DFT results

Calculations on a lattice Te atom given an initial recoil energy in Sb2Te3 (tetradymite structure, bonded to 3 Sb, 140-atom cell at 0 K, at r2SCAN+rVV10's lattice, kicked about 3° off the line of one of its bonds, towards that neighbour, 3° from pointing at a bonded neighbour, 53° from the c axis, on a line that passes 0.2 Å from the Sb atom 3.0 Å ahead, one trajectory after a recoil of 35.7 eV) with r²SCAN molecular dynamics yield an elapsed time t at peak PE of 97.3 fs, a PKA displacement at the potential energy maximum of 1.39 angstrom, a shortest Sb-Sb interatomic distance in the supercell during the trajectory of 2.65 angstrom, a minimum Sb–Te pair separation r_min attained in the simulation box of 1.76 angstrom and a shortest Te-Te interatomic distance in the supercell during the trajectory of 2.04 angstrom.

Calculations on a recoiling Mo atom in MoS2 (2H polytype, bonded to 6 S, 150-atom cell at 0 K, at r2SCAN+rVV10's lattice, kicked along [1 -0.71 -0.29 -0.73], 24° from pointing at a bonded neighbour, on a line that passes 1.0 Å from the S atom 2.2 Å ahead, one trajectory after a recoil of 20.6 eV) with r²SCAN molecular dynamics yield an elapsed time t at peak PE of 149.7 fs, a PKA displacement at the potential energy maximum of 3.65 angstrom, a shortest Mo-Mo interatomic distance in the supercell during the trajectory of 2.82 angstrom, a minimum Mo–S pair separation r_min attained in the simulation box of 1.83 angstrom and a shortest S-S interatomic distance in the supercell during the trajectory of 2.00 angstrom.

Calculations on a lattice Sb atom given an initial recoil energy in aluminum antimonide AlSb in F-43m (bonded to 4 Al, 144-atom cell at 0 K, kicked along [0.32 -0.48 1], 26° from pointing at a bonded neighbour, on a line that passes 1.2 Å from the Al atom 2.4 Å ahead, one trajectory after a recoil of 14.3 eV) with r²SCAN molecular dynamics yield an elapsed time t at peak PE of 224.2 fs, a PKA displacement at the potential energy maximum of 3.56 angstrom, a shortest Al-Al interatomic distance in the supercell during the trajectory of 2.61 angstrom, a minimum Al–Sb pair separation r_min attained in the simulation box of 2.11 angstrom and a shortest Sb-Sb interatomic distance in the supercell during the trajectory of 2.54 angstrom.

With r²SCAN molecular dynamics, we obtain for a recoiling Si atom in SiO2 (α-quartz structure, bonded to 4 O, 180-atom cell at 0 K, kicked along [-0.06 -0.94 1 0.29], 48° from pointing at a bonded neighbour, on a line that passes 1.2 Å from the O atom 1.1 Å ahead, one trajectory after a recoil of 35.7 eV) an elapsed time t at peak PE of 98.7 fs, a PKA displacement at the potential energy maximum of 5.25 angstrom, a shortest O-O interatomic distance in the supercell during the trajectory of 1.34 angstrom, a minimum O–Si pair separation r_min attained in the simulation box of 1.32 angstrom and a shortest Si-Si interatomic distance in the supercell during the trajectory of 2.11 angstrom.